Relaxed structures from a DFT study of an N vacancy near the interface of SiO2 on the polar faces of GaN

They can include metastable forms and reference structures, such as a clean host or a free molecule. Learned potentials proposed many of the starting structures, and made any amorphous part.

A reaction's end (Ga79H8N74O73Si33, charge +1), relaxed in r2SCAN:
267
Lattice="11.4786 0 0 -0.4415 11.4701 0 0.483 -0.349 25.1699" pbc="T T T"
N 2.302 8.855 0.427
N 8.459 7.209 0.501
N 4.593 11.118 0.592
N 9.385 4.186 0.693
N 6.248 4.889 0.741
N 3.219 5.74 0.703
N 0.125 6.488 0.686
N 5.405 8.02 0.663
N 1.891 0.468 0.84
N 1.02 3.468 0.83
N 10.713 9.575 0.804
N 7.724 10.372 0.827
N 10.325 1.185 0.884
N 7.191 1.926 0.869
N 4.107 2.728 0.956
Ga 8.015 5.437 1.236
Ga 1.881 7.07 1.248
Ga 10.267 7.746 1.208
Ga 4.068 9.355 1.201
Ga 3.719 0.887 1.338
Ga 11.14 4.746 1.317
Ga 4.991 6.216 1.343
Ga 7.187 8.569 1.28
Ga 1.031 10.098 1.304
Ga 6.754 0.117 1.369
Ga 8.975 2.416 1.386
Ga 2.766 4.004 1.428
Ga 0.567 1.708 1.488
Ga 5.877 3.183 1.496
Ga 9.457 10.893 1.479
N 1.895 7.05 3.243
N 10.274 7.789 3.203
N 7.169 8.562 3.236
N 4.086 9.322 3.212
N 6.745 0.126 3.336
N 3.677 0.896 3.327
N 8.946 2.407 3.344
N 11.174 4.727 3.28
N 8.064 5.499 3.265
N 4.974 6.269 3.293
N 1.023 10.077 3.274
N 0.582 1.681 3.415
N 5.865 3.184 3.418
N 2.772 3.982 3.367
N 9.417 10.842 3.409
Ga 9.418 4.194 3.849
Ga 8.517 7.324 3.822
Ga 6.277 4.991 3.906
Ga 3.209 5.778 3.944
Ga 0.119 6.525 3.885
Ga 5.408 8.059 3.905
Ga 2.345 8.819 3.923
Ga 10.749 9.547 3.935
Ga 1.913 0.38 3.96
Ga 10.29 1.163 4.011
Ga 7.189 1.899 3.994
Ga 4.082 2.679 3.998
Ga 1.009 3.474 3.988
Ga 7.63 10.326 3.957
Ga 4.539 11.082 3.952
N 9.411 4.184 5.807
N 8.508 7.347 5.789
N 1.896 0.382 5.921
N 7.174 1.916 5.94
N 1.002 3.461 5.929
N 6.304 5.003 5.904
N 3.238 5.764 5.899
N 0.113 6.515 5.876
N 5.425 8.049 5.889
N 2.345 8.823 5.893
N 10.747 9.557 5.9
N 7.631 10.325 5.923
N 4.542 11.089 5.923
N 10.285 1.158 5.968
N 4.09 2.7 5.957
Ga 8.099 5.519 6.056
Ga 8.937 2.439 6.526
Ga 11.149 4.718 6.525
Ga 1.903 7.033 6.508
Ga 10.266 7.799 6.531
Ga 9.411 10.816 6.544
Ga 6.748 0.127 6.567
Ga 3.653 0.896 6.56
Ga 0.595 1.669 6.567
Ga 5.869 3.214 6.572
Ga 2.755 3.994 6.56
Ga 4.99 6.28 6.585
Ga 7.179 8.552 6.555
Ga 4.106 9.31 6.57
Ga 1.016 10.081 6.576
H 9.251 5.879 7.478
H 8.661 5.697 7.984
N 1.915 7.027 8.44
N 6.758 0.13 8.53
N 3.644 0.905 8.514
N 0.599 1.663 8.528
N 8.905 2.459 8.466
N 5.865 3.258 8.519
N 2.705 4.007 8.505
N 11.083 4.698 8.489
N 5.022 6.251 8.549
N 10.207 7.772 8.51
N 7.192 8.531 8.537
N 4.121 9.304 8.548
N 9.425 10.802 8.5
N 1.003 10.08 8.558
Ga 10.269 1.159 9.03
Ga 0.14 6.508 9.022
Ga 4.057 2.739 9.079
Ga 2.327 8.783 9.149
Ga 4.536 11.123 9.137
Ga 1.906 0.392 9.238
Ga 7.147 1.942 9.152
Ga 0.969 3.45 9.205
Ga 3.226 5.76 9.19
Ga 5.445 8.015 9.224
Ga 10.737 9.534 9.228
Ga 7.667 10.341 9.182
Ga 9.379 4.135 9.266
Ga 6.37 5.013 9.311
Ga 8.472 7.341 9.35
N 10.221 1.18 10.907
N 0.215 6.513 10.885
N 3.99 2.756 10.96
N 7.12 1.948 11.098
N 3.227 5.762 11.11
N 2.368 8.793 11.095
N 7.734 10.353 11.13
N 4.529 11.145 11.121
N 0.898 3.423 11.225
N 9.362 4.19 11.164
N 5.479 8.046 11.245
N 1.924 0.404 11.292
N 6.209 4.946 11.328
N 8.511 7.273 11.277
N 10.788 9.48 11.265
Ga 4.119 9.336 11.503
Ga 6.79 0.15 11.722
Ga 0.427 1.563 11.729
Ga 8.906 2.384 11.724
Ga 11.126 4.842 11.664
Ga 10.369 7.591 11.741
Ga 9.532 10.899 11.704
Ga 3.745 1.046 11.758
Ga 5.713 3.111 11.767
Ga 2.723 3.994 11.808
Ga 8.002 5.439 11.846
Ga 1.898 6.996 11.796
Ga 7.244 8.627 11.945
Ga 1.097 10.033 11.93
Ga 4.902 6.263 11.998
O 10.643 6.055 13.095
O 10.956 0.328 13.2
O 4.884 2.037 13.222
H 2.73 3.941 13.332
H 1.681 6.933 13.304
O 6.658 -0.172 13.461
O 8.923 1.971 13.478
O 8.199 5.3 13.623
O 7.399 8.929 13.728
O 1.472 9.771 13.67
O 4.794 6.392 13.814
Si 9.828 0.915 14.293
Si 9.625 5.579 14.294
Si 7.074 10.355 14.443
Si 4.969 2.431 14.829
O 8.509 11.103 14.777
O 6.067 3.645 14.877
O 3.149 8.084 14.931
O 10.172 4.237 14.975
Si 2.386 9.51 14.96
O 3.555 10.652 14.956
Si 3.922 6.681 15.15
O 3.518 2.918 15.338
O 2.814 5.487 15.338
O 9.646 6.828 15.318
O 10.595 1.669 15.494
O 0.996 3.486 15.71
O 6.098 10.245 15.741
O 5.445 1.205 15.754
Si 10.909 3.195 15.966
Si 2.503 4.021 15.954
Si 4.732 11.089 15.993
O 7.373 5.857 16.05
Si 6.782 4.327 16.173
O 1.532 9.607 16.313
Si 8.523 6.956 16.466
O 4.779 6.794 16.559
O 7.913 3.309 16.71
O 8.189 8.534 16.666
O 10.496 9.893 16.859
O 5.622 4.449 17.304
O 10.354 3.351 17.494
O 2.647 4.103 17.536
Si 0.488 9.614 17.519
Si 9.021 9.665 17.499
O 4.208 10.82 17.495
O 8.102 10.984 17.688
Si 5.268 5.937 17.873
O 9.118 6.483 17.893
Si 8.818 3.209 18.062
O 0.522 8.182 18.297
O 0.897 10.811 18.551
O 6.6 6.434 18.702
O 8.566 1.826 18.838
Si 2.745 4.872 18.936
O 4.065 5.82 18.939
Si 4.862 -0.161 19.026
Si 7.998 0.324 19
O 9.38 9.209 19.019
O 6.407 0.287 19.143
O 8.354 4.368 19.105
Si 8.132 5.976 19.08
O 1.453 5.812 19.189
O 3.976 1.176 19.286
Si 0.989 7.311 19.585
O 2.882 3.671 19.989
O 4.016 10.062 20.005
Si 1.183 -0.128 20.082
O 2.267 8.051 20.24
O 1.636 1.409 20.311
Si 3.113 2.111 20.302
O 8.133 11.082 20.346
Si 9.423 10.115 20.371
O 8.593 6.627 20.477
O 10.683 11.117 20.509
O 11.232 7.146 20.644
Si 2.865 9.384 20.936
O 1.671 10.467 21.07
Si 9.774 7.374 21.295
O 9.472 8.957 21.486
O 3.959 2.202 21.676
O 5.359 0.042 22.31
O 3.254 8.942 22.462
Si 4.841 1.475 22.794
O 9.681 6.757 22.823
O 5.739 8.955 23.38
O 4.927 4.465 23.5
O 11.073 4.577 23.53
O 2.331 5.032 23.54
O 1.128 7.647 23.488
O 6.059 2.233 23.569
O 9.777 2.218 23.619
O 8.373 4.419 23.632
O 6.977 6.555 23.639
O 1.136 1.193 23.715
O 7.791 -0.249 23.783
O 4.275 6.906 23.781
O 8.316 8.63 23.835
Si 2.293 8.702 23.762
O 9.92 10.645 23.802
Ga 5.605 10.694 23.75
O 3.716 1.019 23.946
Ga 6.611 4 23.945
Ga 0.769 5.897 23.888
Si 8.533 7.043 23.924
O 1.636 10.196 23.873
Si 9.799 3.761 24.03
Ga 10.872 0.884 24.072
Si 3.778 5.377 24.07
Si 5.736 7.555 24.058
Si 2.321 0.276 24.245
Si 8.451 10.171 24.221
H 7.631 1.538 25.013
H 1.524 3.055 24.976
H 11.144 9.361 24.959
H 4.661 2.401 25.11

A reaction's end (Ga79H8N74O73Si33, charge +1), relaxed in r2SCAN:
267
Lattice="11.4786 0 0 -0.4415 11.4701 0 0.483 -0.349 25.1699" pbc="T T T"
N 2.315 8.839 0.433
N 8.47 7.191 0.502
N 4.605 11.104 0.599
N 9.397 4.17 0.692
N 6.261 4.874 0.743
N 3.236 5.726 0.713
N 0.133 6.475 0.699
N 5.421 8.003 0.681
N 1.903 0.451 0.844
N 1.033 3.454 0.83
N 10.722 9.551 0.818
N 7.732 10.347 0.842
N 10.332 1.17 0.89
N 7.202 1.913 0.883
N 4.125 2.713 0.963
Ga 8.028 5.421 1.245
Ga 10.266 7.724 1.233
Ga 4.083 9.339 1.208
Ga 3.731 0.874 1.34
Ga 11.149 4.729 1.323
Ga 1.893 7.055 1.252
Ga 7.208 8.54 1.309
Ga 1.041 10.08 1.307
Ga 6.767 0.102 1.375
Ga 8.987 2.406 1.399
Ga 2.78 3.988 1.426
Ga 5.01 6.196 1.363
Ga 0.578 1.693 1.483
Ga 5.893 3.177 1.514
Ga 9.468 10.875 1.482
N 1.91 7.037 3.245
N 10.263 7.763 3.233
N 4.101 9.308 3.219
N 6.76 0.109 3.343
N 3.691 0.884 3.331
N 11.184 4.712 3.284
N 8.078 5.478 3.25
N 4.999 6.248 3.314
N 7.197 8.525 3.274
N 1.03 10.059 3.278
N 0.596 1.664 3.408
N 8.96 2.4 3.354
N 5.882 3.184 3.436
N 2.789 3.968 3.364
N 9.428 10.823 3.412
Ga 9.418 4.197 3.873
Ga 3.226 5.762 3.94
Ga 0.132 6.511 3.882
Ga 8.519 7.255 3.901
Ga 5.421 8.043 3.916
Ga 2.357 8.807 3.921
Ga 10.754 9.523 3.939
Ga 1.925 0.365 3.954
Ga 10.304 1.147 4.001
Ga 7.2 1.888 3.994
Ga 4.1 2.67 3.999
Ga 1.023 3.458 3.974
Ga 6.326 4.987 3.957
Ga 7.644 10.305 3.961
Ga 4.552 11.07 3.953
N 9.45 4.168 5.807
N 1.908 0.365 5.916
N 7.18 1.91 5.942
N 1.031 3.439 5.912
N 6.338 5.002 5.94
N 3.243 5.756 5.896
N 0.129 6.511 5.87
N 8.509 7.256 5.895
N 5.429 8.041 5.902
N 2.355 8.818 5.891
N 10.75 9.529 5.906
N 7.638 10.306 5.928
N 4.552 11.082 5.925
N 10.305 1.129 5.955
N 4.105 2.691 5.962
Ga 8.149 5.436 6.385
Ga 0.608 1.655 6.549
Ga 8.96 2.413 6.492
Ga 11.188 4.709 6.486
Ga 1.91 7.031 6.495
Ga 10.266 7.769 6.538
Ga 9.419 10.795 6.538
Ga 6.757 0.122 6.563
Ga 3.662 0.888 6.551
Ga 5.88 3.221 6.566
Ga 2.77 3.985 6.551
Ga 4.993 6.269 6.576
Ga 7.185 8.533 6.567
Ga 4.111 9.307 6.57
Ga 1.018 10.068 6.568
H 8.543 5.129 8.002
N 8.925 2.413 8.43
N 11.189 4.699 8.442
N 1.886 7.055 8.429
N 6.747 0.166 8.528
N 3.643 0.912 8.51
N 0.607 1.657 8.512
N 5.875 3.299 8.533
N 2.728 4.01 8.5
N 4.926 6.3 8.547
N 10.18 7.755 8.512
N 7.154 8.589 8.545
N 9.422 10.788 8.497
N 4.105 9.327 8.551
N 0.992 10.082 8.553
Ga 10.28 1.141 9.007
Ga 0.128 6.517 9.004
Ga 7.159 1.97 9.145
Ga 4.052 2.731 9.079
Ga 9.479 4.119 9.059
Ga 2.316 8.799 9.148
Ga 4.533 11.138 9.136
Ga 1.903 0.39 9.229
Ga 1.001 3.436 9.185
Ga 3.152 5.787 9.187
Ga 5.419 8.047 9.229
Ga 10.731 9.531 9.223
Ga 7.65 10.38 9.177
H 7.469 5.992 9.299
Ga 8.45 7.438 9.348
Ga 6.064 5.022 9.409
N 10.209 1.199 10.881
N 0.196 6.539 10.866
N 3.969 2.769 10.962
N 9.301 4.255 10.967
N 7.102 1.978 11.092
N 3.193 5.778 11.115
N 2.352 8.809 11.096
N 7.718 10.383 11.128
N 4.517 11.163 11.121
N 0.868 3.437 11.205
N 1.909 0.417 11.281
N 8.498 7.318 11.282
N 5.46 8.061 11.256
N 10.773 9.498 11.264
N 6.145 4.956 11.367
Ga 4.1 9.357 11.505
Ga 8.9 2.442 11.644
Ga 11.075 4.856 11.581
Ga 6.779 0.179 11.714
Ga 0.408 1.577 11.718
Ga 10.353 7.609 11.733
Ga 9.518 10.925 11.691
Ga 3.721 1.054 11.752
Ga 5.687 3.109 11.801
Ga 2.689 4.007 11.806
Ga 7.974 5.472 11.783
Ga 1.864 7.015 11.799
Ga 1.081 10.051 11.927
Ga 4.855 6.295 12.029
Ga 7.227 8.659 11.95
O 10.616 6.016 13.052
O 10.964 0.37 13.177
O 4.851 2.046 13.231
H 2.698 3.949 13.33
H 1.638 6.965 13.305
O 8.979 2.069 13.414
O 6.637 -0.112 13.458
O 8.191 5.229 13.549
O 7.375 8.981 13.728
O 1.465 9.804 13.668
O 4.777 6.409 13.839
Si 9.83 0.983 14.25
Si 9.59 5.568 14.255
Si 7.062 10.415 14.431
O 8.497 11.178 14.725
Si 4.938 2.447 14.837
O 6.043 3.654 14.869
O 3.126 8.104 14.928
O 10.139 4.279 15.018
Si 2.376 9.535 14.96
O 3.555 10.666 14.953
Si 3.898 6.704 15.168
O 9.58 6.861 15.228
O 3.488 2.942 15.336
O 2.789 5.512 15.352
O 10.584 1.707 15.475
O 0.974 3.523 15.727
O 6.104 10.297 15.741
O 5.412 1.231 15.772
Si 10.89 3.223 15.978
Si 2.483 4.045 15.967
O 7.346 5.871 16.002
Si 4.721 11.11 15.999
Si 6.764 4.341 16.16
O 1.527 9.634 16.314
Si 8.498 6.97 16.421
O 4.754 6.823 16.574
O 7.895 3.328 16.703
O 8.18 8.547 16.657
O 10.493 9.89 16.856
O 5.607 4.472 17.293
O 10.336 3.35 17.507
O 2.649 4.113 17.547
Si 0.484 9.618 17.522
Si 9.018 9.668 17.498
O 4.195 10.819 17.495
O 8.11 10.993 17.683
O 9.106 6.472 17.836
Si 5.258 5.955 17.876
Si 8.796 3.218 18.06
O 0.527 8.178 18.287
O 0.889 10.808 18.561
O 6.601 6.457 18.678
O 8.537 1.837 18.833
Si 4.857 -0.164 19.027
Si 7.994 0.327 18.995
Si 2.748 4.874 18.951
O 4.068 5.823 18.954
Si 8.133 5.992 19.049
O 9.379 9.213 19.018
O 6.403 0.276 19.134
O 8.337 4.383 19.097
O 1.454 5.812 19.2
O 3.975 1.174 19.287
Si 0.99 7.315 19.584
O 2.888 3.669 19.998
O 4.017 10.06 20.008
Si 1.183 -0.13 20.094
O 2.268 8.056 20.235
O 1.637 1.408 20.318
Si 3.116 2.107 20.31
O 8.134 11.09 20.34
O 8.602 6.646 20.439
Si 9.42 10.118 20.373
O 10.683 11.115 20.52
O 11.232 7.161 20.64
Si 2.868 9.382 20.941
O 1.676 10.467 21.078
Si 9.77 7.379 21.288
O 9.463 8.96 21.486
O 3.967 2.189 21.681
O 5.37 0.03 22.317
O 3.262 8.928 22.461
Si 4.849 1.463 22.801
O 9.671 6.744 22.806
O 5.745 8.943 23.399
O 4.938 4.457 23.5
O 11.079 4.573 23.531
O 1.141 7.63 23.492
O 6.064 2.221 23.576
O 9.793 2.206 23.614
O 8.383 4.405 23.633
O 2.342 5.018 23.556
O 6.983 6.54 23.647
O 1.142 1.172 23.721
O 7.803 -0.264 23.799
O 4.284 6.897 23.795
O 8.324 8.614 23.838
Si 2.307 8.685 23.766
O 9.928 10.626 23.819
Ga 5.615 10.683 23.761
O 3.723 1.006 23.95
Ga 0.78 5.884 23.902
Si 8.539 7.027 23.927
O 1.648 10.178 23.877
Si 9.81 3.749 24.033
Ga 6.621 3.99 23.953
Ga 10.877 0.868 24.078
Si 3.791 5.366 24.08
Si 5.747 7.542 24.075
Si 2.33 0.258 24.249
Si 8.459 10.15 24.236
H 7.641 1.53 25.027
H 1.536 3.046 24.976
H 11.152 9.327 24.971
H 4.69 2.388 25.117

A reaction's end (Ga79H8N74O73Si33, charge +1), relaxed in HSE06:
267
Lattice="11.4786 0 0 -0.4415 11.4701 0 0.483 -0.349 25.1699" pbc="T T T"
N 2.306 8.857 0.441
N 8.46 7.212 0.507
N 4.595 11.12 0.608
N 9.385 4.19 0.706
N 6.246 4.887 0.748
N 3.219 5.739 0.705
N 0.127 6.487 0.703
N 5.409 8.022 0.676
N 1.014 3.471 0.846
N 10.714 9.579 0.817
N 7.724 10.367 0.848
N 1.892 0.468 0.852
N 10.319 1.192 0.904
N 7.199 1.925 0.884
N 4.1 2.723 0.958
Ga 8.013 5.439 1.239
Ga 10.269 7.749 1.218
Ga 4.073 9.356 1.212
Ga 3.718 0.885 1.35
Ga 11.134 4.749 1.337
Ga 4.989 6.216 1.343
Ga 1.884 7.072 1.252
Ga 7.192 8.564 1.295
Ga 1.033 10.098 1.311
Ga 6.757 0.117 1.381
Ga 8.976 2.428 1.412
Ga 2.764 4.003 1.429
Ga 0.566 1.709 1.496
Ga 5.873 3.174 1.488
Ga 9.458 10.896 1.489
N 1.898 7.053 3.245
N 10.275 7.792 3.21
N 4.094 9.32 3.222
N 6.75 0.124 3.347
N 3.676 0.89 3.335
N 11.162 4.732 3.301
N 8.058 5.502 3.267
N 4.969 6.27 3.287
N 7.179 8.555 3.253
N 1.026 10.076 3.279
N 0.581 1.684 3.422
N 8.948 2.428 3.372
N 5.857 3.169 3.404
N 2.768 3.982 3.368
N 9.419 10.849 3.418
Ga 8.526 7.314 3.84
Ga 9.405 4.217 3.885
Ga 6.265 4.978 3.881
Ga 3.207 5.776 3.938
Ga 0.124 6.531 3.887
Ga 5.414 8.053 3.91
Ga 2.35 8.821 3.925
Ga 10.751 9.551 3.938
Ga 1.91 0.381 3.961
Ga 10.288 1.171 4.021
Ga 7.187 1.901 3.998
Ga 4.077 2.676 3.993
Ga 1.003 3.478 3.993
Ga 7.635 10.325 3.962
Ga 4.543 11.081 3.956
N 6.266 4.97 5.841
N 8.539 7.326 5.811
N 1.891 0.385 5.919
N 7.171 1.917 5.942
N 0.988 3.47 5.929
N 9.388 4.232 5.875
N 3.227 5.76 5.894
N 0.128 6.526 5.87
N 5.439 8.036 5.899
N 2.356 8.827 5.894
N 10.752 9.564 5.899
N 7.639 10.324 5.927
N 4.548 11.084 5.926
N 10.277 1.175 5.973
N 4.074 2.691 5.953
Ga 8.052 5.524 6.095
Ga 8.928 2.454 6.547
Ga 5.852 3.206 6.545
Ga 11.151 4.745 6.538
Ga 1.908 7.04 6.501
Ga 10.286 7.799 6.525
Ga 9.419 10.826 6.545
Ga 6.755 0.126 6.566
Ga 3.65 0.887 6.552
Ga 0.591 1.676 6.564
Ga 2.744 3.99 6.556
Ga 4.976 6.256 6.558
Ga 7.202 8.554 6.562
Ga 4.12 9.303 6.571
Ga 1.021 10.083 6.571
H 7.023 6.487 7.479
H 7.482 6.05 7.931
N 1.933 7.039 8.433
N 6.772 0.13 8.525
N 3.643 0.89 8.505
N 0.599 1.672 8.521
N 8.904 2.511 8.473
N 5.843 3.231 8.505
N 2.702 4.005 8.501
N 11.096 4.729 8.48
N 10.262 7.796 8.488
N 4.147 9.294 8.55
N 1.021 10.087 8.549
N 9.436 10.823 8.498
N 5.017 6.233 8.553
N 7.237 8.516 8.553
Ga 10.257 1.202 9.016
Ga 0.161 6.518 9.012
Ga 7.166 1.944 9.141
Ga 4.027 2.712 9.069
Ga 2.341 8.792 9.142
Ga 4.55 11.122 9.126
Ga 1.9 0.395 9.227
Ga 0.944 3.463 9.192
Ga 9.276 4.326 9.159
Ga 3.202 5.762 9.187
Ga 5.478 8.008 9.224
Ga 10.754 9.557 9.216
Ga 7.685 10.337 9.176
Ga 8.576 7.313 9.317
Ga 6.158 4.909 9.396
N 10.225 1.187 10.889
N 0.216 6.521 10.876
N 3.991 2.754 10.952
N 7.119 1.954 11.085
N 9.35 4.212 11.101
N 3.228 5.763 11.107
N 2.375 8.799 11.087
N 7.742 10.362 11.12
N 4.534 11.146 11.106
N 0.889 3.431 11.211
N 8.52 7.277 11.249
N 5.486 8.043 11.237
N 1.922 0.407 11.278
N 6.199 4.938 11.344
N 10.791 9.486 11.255
Ga 4.127 9.338 11.476
Ga 11.1 4.844 11.621
Ga 6.8 0.155 11.703
Ga 3.738 1.038 11.732
Ga 0.425 1.572 11.709
Ga 8.919 2.414 11.67
Ga 10.373 7.597 11.733
Ga 9.539 10.912 11.683
Ga 5.71 3.083 11.788
Ga 2.711 3.991 11.793
Ga 8.022 5.444 11.82
Ga 1.893 7.002 11.784
Ga 7.259 8.631 11.92
Ga 1.099 10.036 11.923
Ga 4.889 6.278 12.009
O 10.628 6.058 13.075
O 10.96 0.348 13.174
O 4.869 2.047 13.225
H 2.731 3.931 13.321
H 1.677 6.944 13.297
O 6.643 -0.16 13.44
O 8.939 1.995 13.428
O 8.192 5.31 13.6
O 7.391 8.952 13.701
O 1.487 9.773 13.661
O 4.775 6.407 13.818
Si 9.825 0.939 14.254
Si 9.614 5.587 14.278
Si 7.07 10.375 14.414
O 8.503 11.129 14.73
Si 4.948 2.429 14.834
O 6.05 3.636 14.893
O 10.162 4.255 14.974
O 3.12 8.07 14.953
Si 2.374 9.501 14.966
O 3.553 10.627 14.976
Si 3.905 6.675 15.157
O 3.498 2.916 15.339
O 2.802 5.477 15.326
O 9.622 6.83 15.307
O 10.582 1.684 15.464
O 0.98 3.49 15.709
O 6.107 10.262 15.72
O 5.415 1.199 15.751
Si 10.892 3.202 15.954
Si 2.484 4.02 15.951
O 7.361 5.842 16.049
Si 4.734 11.081 15.994
Si 6.77 4.316 16.184
O 1.506 9.605 16.306
Si 8.509 6.941 16.465
O 4.764 6.775 16.563
O 7.898 3.3 16.718
O 8.176 8.515 16.684
O 10.48 9.867 16.864
O 5.615 4.44 17.315
O 10.339 3.34 17.483
O 2.629 4.117 17.53
Si 0.473 9.598 17.518
Si 9.009 9.646 17.509
O 4.235 10.807 17.502
O 8.096 10.966 17.698
Si 5.26 5.926 17.878
O 9.105 6.459 17.886
Si 8.811 3.198 18.062
O 0.526 8.168 18.297
O 0.876 10.797 18.546
O 6.593 6.419 18.703
O 8.562 1.814 18.834
Si 2.739 4.863 18.939
O 4.059 5.809 18.944
Si 4.873 -0.179 19.034
Si 8 0.313 19.006
O 9.378 9.203 19.027
O 8.35 4.353 19.109
Si 8.125 5.959 19.078
O 6.413 0.271 19.165
O 1.45 5.8 19.209
O 3.983 1.153 19.291
Si 0.984 7.3 19.59
O 2.886 3.649 19.972
O 4.021 10.043 20.01
Si 1.181 -0.142 20.076
O 2.26 8.041 20.243
O 1.639 1.393 20.299
Si 3.116 2.093 20.295
Si 9.425 10.108 20.375
O 8.145 11.083 20.351
O 8.591 6.616 20.468
O 10.688 11.1 20.518
O 11.223 7.145 20.644
Si 2.864 9.37 20.936
O 1.676 10.456 21.056
Si 9.763 7.368 21.292
O 9.462 8.948 21.486
O 3.953 2.191 21.673
O 5.364 0.05 22.333
O 3.245 8.931 22.462
Si 4.833 1.48 22.8
O 9.662 6.759 22.82
O 5.732 8.961 23.401
O 4.938 4.498 23.492
O 11.067 4.593 23.549
O 2.339 5.038 23.547
O 1.135 7.646 23.517
O 9.786 2.231 23.631
O 6.037 2.25 23.576
O 1.13 1.186 23.744
O 8.372 4.423 23.651
O 6.975 6.564 23.651
O 7.792 -0.247 23.817
O 4.272 6.921 23.804
O 8.311 8.635 23.849
Si 2.301 8.7 23.774
O 9.913 10.649 23.835
Ga 5.608 10.7 23.768
Ga 6.609 4.008 23.948
Ga 0.779 5.896 23.905
Si 8.528 7.049 23.932
O 1.654 10.197 23.885
O 3.709 1.024 23.95
Si 9.8 3.77 24.045
Ga 10.864 0.889 24.091
Si 3.783 5.389 24.075
Si 5.737 7.562 24.074
Si 8.448 10.17 24.247
Si 2.322 0.275 24.26
H 7.656 1.528 25.029
H 1.512 3.058 24.995
H 11.144 9.366 24.974
H 4.648 2.386 25.113
